Computed values

Calculations on cleavage of the Mo(CO)5–H bond in gas-phase MoH(CO)5 with ωB97M-V//ωB97X-D3(BJ) (remark: not checked against measurements) yield a bond dissociation energy at 0 K of 1.73 eV. Calculations on the reaction N-H* + Ru(PhEt)(Et-chd) → N-Ru(PhEt)(Et-chd·H)* (Ru(PhEt)(Et-chd) = (1-ethyl-1,4-cyclohexadiene)(ethylbenzene)ruthenium) on AlN(0001) with 3/4 ML NH2 and 1/4 ML NH3 on the top-layer Al atoms (simulation cell cross-section 1.00 nm²) with HSE06-D3(BJ)//r2SCAN+rVV10 (remark: r2SCAN+rVV10 missed its lab check on barriers; a lower path may exist; the polar slab has an unscreened field) yield a transition-state energy (relative to the separated reactants) of 1.86 eV. Calculations on a C atom (in C2H6B; bonded to 3 H and B, and to Ir of the surface) of reacted BMe3 (split into C2H6B (on Ir) and CH3 (on Ir)) on bare Ir(111) (coverage 0.98 per nm²) with RPBE ΔSCF on r2SCAN+rVV10 geometries (remark: its lab check passed, but had no case like this; other products may be lower) yield a core-level C 1s binding energy (from the Fermi level, calibrated to one measured line) of 283.54 eV. With rev-vdW-DF2, we obtain for the reaction CH3NCCH* → CH2NCCH* + H* on Al/Co-terminated CoAl(110) (remark: not checked against measurements) a reaction energy (each species adsorbed separately) of -0.17 eV. With HSE06, we obtain for the complex formed by N at a substitutional site and Au at a substitutional site (N_Si–Au_Si) in Si (charge +1, spin 1/2, about C1 symmetry, nucleus: Si with 3 Si at 2.33 to 2.36 Å and 1 Au at 2.42 Å, with the most spin) (remark: the isotropic part lacks core polarization) an isotropic ²⁹Si hyperfine coupling a of -63.8 MHz and an axial ²⁹Si hyperfine coupling b (A∥ = a + 2b) of -26.4 MHz. With transition-state theory on optB88-vdW//r2SCAN+rVV10, we obtain for tetrakis(dimethylamido)hafnium adsorbed on a full inhibitor layer of acetylacetone (enol) (bound by Hacac + OH* → C5H7O2* + H2O; 3.6 per nm²), less one molecule per cell, on non-crystalline Al2O3 with 7.2 surface OH groups per square nanometer (1.11 nm² surface unit cell, gas-phase pressure of 10 Pa) (remark: not checked against measurements; one patch of a glass that a learned potential made; the slab has a lower form; with estimated vibrations) a log10 of the equilibrium fractional coverage by the intact molecule, ignoring reactions (250 °C) of -5.8. With r2SCAN with HSE06 band edges, we obtain for Br on O's site in rutile SnO2 (space group P42/mnm) (with the pure elements as reservoirs) (remark: not converged with the cell's size; not checked against measurements) a formation energy with Fermi level in mid gap of 4.23 eV and a most stable charge with Fermi level in mid gap of 1 e. With r2SCAN+rVV10, we obtain for a freestanding (110)-oriented rutile TiO2 (P42/mnm) film 6 cation layers thick (2-by-1 cell, both faces clean) (remark: not checked against measurements; these methods wrongly put other TiO2 phases below rutile) an energy relative to the bulk rutile (P42/mnm) phase of 173.1 meV per cation. Calculations on the surface reaction SiI2N(CH3)2_ads → N(CH3)2_ads + SiI2_ads on NbSi2(10-12), Si termination with RPBE//rev-vdW-DF2 (remark: not checked against measurements; the surface itself rearranges) yield a reaction energy (each species adsorbed separately) of -0.18 eV. Calculations on an individual molybdenum adatom on a two-monolayer pseudomorphic platinum film on Ru(0001) with RPBE (remark: not checked against measurements; the adatom is metastable, as it's lower once it enters or rearranges the surface; functionals disagree on its spin; the added element's arrangement is assumed) yield a hopping diffusion barrier in the easiest direction of 0.135 eV. With r2SCAN on PBEsol geometries, we obtain for antisite disorder in Ti3Al (space group P63/mmc) (long-range order parameter 0.00, where 1 is ordered and 0 random) a rough share of the projected density of states at the Fermi level (on Ti) of 99 % and a rough share of the projected density of states at the Fermi level (on Al) of 1 %. With ωB97M-V//r2SCAN+rVV10, we obtain for the reaction O-AlMeCl* + H2O + H2O → O-AlCl(OH)* + CH4 + H2O (co-reactant's ligand exchange; following O-H* + AlMe2Cl → O-AlMeCl* + CH4; the grafted Al is bonded to one O and one OH of the surface) on hydroxylated (101) surface of α-cristobalite SiO2, 4.9 OH nm⁻², all single silanols (periodic surface cell, 1.63 nm²) (remark: not checked against measurements) a co-adsorption energy of both molecules before reaction (negative if bound) of -1.63 eV, a reaction energy (from the separated reactants to the separated products) of -0.66 eV, a reaction energy (from the separated reactants to the separated products, at the best site found) of -1.55 eV, a reaction energy (from the separated reactants to the adsorbed products, before desorption) of -2.36 eV and a desorption energy of both gaseous products of 1.70 eV. Calculations on the gas-phase ion-pair formation e⁻ + HMe-amd → CH3NC(CH3)NH⁺ (rearranged) + CH3⁻ + e⁻ (parent molecule: N,N'-dimethylacetamidine) with PBE0-D3(BJ)//ωB97X-D3(BJ) (remark: not checked against measurements) yield a thermochemical threshold energy at 0 K of 9.74 eV. Calculations on P42/nmc tetragonal ZrO2, Ca on 3.12% of cation sites, compensating O vacancies on 1.56% of O sites (+1% biaxial strain relative to the polar phase's (001) plane, lowest-energy orientation for this phase, one Zr31CaO63 SQS cell) with HSE06 on r2SCAN+rVV10 geometries (remark: not checked against measurements) yield a calculated band gap (counting any defect levels) of 5.42 eV. Calculations on PEt3 adsorbed on bare Cu(111) (molecular adsorption, coverage 0.67 nm⁻²) with r2SCAN+rVV10 yield a shortest bond from adsorbate P to surface Cu of 2.26 Å and a largest change in P-C bond length on adsorption of -0.017 Å. Calculations on Mo(PF3)4 adspecies on the Si termination of Mo5Si3(110) with rev-vdW-DF2 (remark: some starts fell apart, so it may be short-lived) yield a net Bader charge on the adsorbate of -0.36 e, a work function change on adsorption (one adsorbate per 1.68 nm²) of 0.63 eV and a highest harmonic wavenumber of the adsorbate of 857 cm-1. With LDA on r2SCAN+rVV10 geometries, we obtain for Y substituting for Hf at the 180° domain wall on (010) in ferroelectric orthorhombic (Pca2_1) HfO2 (with the tetragonal pattern reversed and the polar layers in register, which is locally Pbca, at +1% biaxial strain across the polar axis, charge -1, defect at (0, 0, 0) of the non-polar parent's cell, one defect per 53 Å² of wall, wall moving with oxygen crossing the cation plane) (remark: not checked against measurements) a barrier for the same area of wall without the defect of 0.855 eV. With r2SCAN, we obtain for the 108 O atoms in amorphous In-Ga-O with In:Ga = 1:1 (pristine structure from quench run 3) (remark: not checked against measurements; a learned potential made the glass) a standard deviation over atoms of the initial-state O 1s shift of 0.31 eV, a lowest initial-state O 1s binding-energy shift (relative to their mean) of -0.81 eV and a highest initial-state O 1s binding-energy shift (relative to their mean) of 0.81 eV. With PBEsol, we obtain for Si substituting for Ni at the coincidence interface of Si-terminated NiSi2(111) with Ta-terminated WC-type TaN(0001) (7:12 surface-cell coincidence at 10.9° rotation, TaN strained by -1% and -1%, one antisite atom per 0.88 nm²) (remark: the same calculation in r2SCAN missed its lab check; an idealized interface, with no sites tried inside the TaN; the conductor would break within itself first) a Rice-Wang change in the work of separation per antisite atom (negative if embrittling) (antisite atom on the NiSi2 fracture surface) of 0.32 eV. Calculations on SiBrI3 on Si-terminated C54-TiSi2(111) with detailed balance with unit sticking on r2SCAN+rVV10//rev-vdW-DF2 (remark: the same calculation in rev-vdW-DF2 missed its lab check on binding energies) yield a log10 of the desorption rate constant in s⁻¹ (200 °C) of 10.6, a log10 of the desorption rate constant in s⁻¹ (300 °C) of 11.7 and a log10 of the desorption rate constant in s⁻¹ (400 °C) of 12.5. With RPBE on r2SCAN geometries, we obtain for Mo diffusing by the vacancy mechanism in W (space group Im-3m) (substituting for W, as a complex with a vacant W site) (remark: the same calculation in r2SCAN missed its lab check on differences between solutes) an activation energy of diffusion with equilibrium vacancies of 4.88 eV and an activation energy of diffusion at a fixed vacancy concentration of 1.64 eV. With ωB97M-V//ωB97X-D3(BJ), we obtain for the gas-phase dissociation EtC≡CEt → CH3CHCCCH2CH3 + H (parent molecule: 3-hexyne) (remark: not checked against measurements) a bond dissociation energy at 0 K of 3.69 eV. With rev-vdW-DF2, we obtain for SiH2I adsorbed on Si-terminated ZrSi2(021) (axes c < a < b) a net Bader charge on the adsorbate of -0.28 e, a work function change on adsorption (one adsorbate per 0.92 nm²) of -0.11 eV and a highest harmonic wavenumber of the adsorbate of 2157 cm-1. Calculations on a substrate-free ZrO2 film with a thickness of 6 cation layers, cut parallel to the (100) plane of the polar Pca21 crystal (polarization along c, H2O adsorbed on both sides, 2 per side per 26 Å² surface cell) with LDA on r2SCAN+rVV10 geometries (remark: the same calculation in r2SCAN+rVV10 missed its lab check) yield a surface energy (mean of both faces, relative to the crystal and free H2O at 0 K) of -0.48 J/m² and an energy change from the bare film (per H2O taken up, negative if favorable) of -1.780 eV. With optB88-vdW//rev-vdW-DF2, we obtain for SiHF* → SiH* + F* on the Si-terminated TaSi2(10-12) surface (remark: not checked against measurements; the surface itself rearranges) a reaction energy (each species adsorbed separately) of 0.09 eV. With PBEsol on r2SCAN+rVV10 geometries, we obtain for a free-standing Hf0.5Zr0.5O2 slab (parent phase: monoclinic P21/c, orientation: (-101), cation layers: 8) (Hf and Zr ordered in alternating planes, 3 × (O → 2 F) per face per 35 Å² surface cell) (remark: not checked against measurements) a surface energy (mean of both faces, relative to the crystal and free HF and H2O at 0 K) of -0.84 J/m², an energy relative to the bulk monoclinic (P21/c) phase and free HF and H2O at 0 K of -228.4 meV per cation, an energy change from the bare film (per O replaced by 2 F, taking up HF and giving off H2O, negative if favorable) of -1.632 eV and a magnitude of the difference between its faces' vacuum levels of 0.00 eV. With PBEsol ΔSCF on r2SCAN+rVV10 geometries, we obtain for a surface Co atom (bonded to 9 Co, and to C and Mo of the adsorbate; level with the adsorbate-free surface's top heavy atom) beside intact adsorbed Mo(CO)6 on bare Co(0001) slab (adsorbate coverage of 1.19 per nm²) (remark: its lab check passed, but had no case like this; its calibration, in a metal, may not carry over; at best metastable, as a reacted form is lower; about the mean of a spin-split line) a core-level Co 2p3/2 binding energy (from the Fermi level, calibrated to one measured line) of 778.35 eV. Calculations on the gas-phase dissociative ionization e⁻ + ZnEt(nBu) → ZnEt⁺ + nBu + 2 e⁻ with r2SCAN-D4//ωB97X-D3(BJ) (remark: not checked against measurements) yield a thermochemical threshold energy at 0 K of 9.72 eV. With r2SCAN+rVV10, we obtain for a neutral Pb atom on Si's site in strained H:Si(001)-2×1 (ε∥ = −3.0%) (slab area 2.22 nm² per cell) a Hirshfeld charge of the Pb atom (in the top atomic layer) of 0.16 e, a Hirshfeld charge of the Pb atom (in the second atomic layer) of 0.08 e, a Hirshfeld charge of the Pb atom (in the third atomic layer (between the dimer rows)) of 0.09 e, a Hirshfeld charge of the Pb atom (in the third atomic layer (under a dimer row)) of 0.09 e, a Hirshfeld charge of the Pb atom (in the fourth atomic layer (between the dimer rows)) of 0.09 e and a Hirshfeld charge of the Pb atom (in the fourth atomic layer (under a dimer row)) of 0.07 e. Calculations on polar orthorhombic (Pca21) ZrO2 with La on 6.25% of the cation sites and compensating vacancies on 1.56% of the O sites, with the dopants filling adjacent cation planes in turn, normal to the polar phase's b axis (no applied stress, Zr30La2O63 model cell, single-domain crystal, axis convention: 1 the longest axis, 3 parallel to P on the fluorite-referenced branch) with r2SCAN+rVV10 (remark: not checked against measurements) yield a piezoelectric constant d33 of -3.5 pm/V, a piezoelectric constant d31 of -3.4 pm/V, a piezoelectric constant d32 of -2.5 pm/V, a piezoelectric constant d15 of -4.9 pm/V, a piezoelectric constant d24 of 8.5 pm/V and a piezoelectric constant d33,f of a clamped film (along c) of -5.35 pm/V. With r2SCAN+rVV10//rev-vdW-DF2, we obtain for the reaction Mo(Cp)* → Mo* + (Cp)* on Si-terminated hexagonal MoSi2(10-11) (remark: this method puts whole depositions too far uphill) a reaction energy (each species adsorbed separately) of 2.43 eV. Calculations on a substrate-free HfO2 film with a thickness of 4 cation layers, cut parallel to the (101) plane of the polar Pca21 crystal (c-axis polarization, 36 Å² cell, 3 H2O added to each surface, 1 H⁺ relocated from the positively poled to the negatively poled surface) with one-shot HSE06 on r2SCAN+rVV10 orbitals and geometries (remark: this method missed its lab check; sensitive to the arrangement of H; the k-mesh can miss a band edge) yield an ionisation energy (from the bulk band edge, polarization's positive face) of 7.55 eV and an ionisation energy (from the bulk band edge, polarization's negative face) of 6.40 eV.